Computed values

Formula	Space group	Method	Remark	Result
trigonal Hf2Ru5Ga2	#156	DFT-r2SCAN	the magnetic order is undecided	total magnetic moment per atom 0.00 μB per atom
orthorhombic CsTa68S8	#65	DFT-r2SCAN	-	particle elongation (Gibbs–Wulff construction) 1.02; particle flatness (Wulff model) 14.49; percentage area of the main crystallographic form in the equilibrium habit 89 %; average surface energy γ_avg of the Wulff particle 0.37 J/m2